{"formula": "TlTeCl", "case": "sheet", "xc": "PBE0@PBE", "calculated smallest direct gap [eV]": 2.341}